O-vacancy defect with H and F added, near the a-SiO<sub>2</sub>/a-InGaZnO<sub>4</sub> heterointerface, in the amorphous InGaZnO<sub>4</sub>, 2.2 Å away from interface 1 / HISS (remark: one site in one model; shallow levels aren't counted) / thermodynamically stable charge state for all Fermi levels in the gap of amorphous InGaZnO<sub>4</sub> 2 e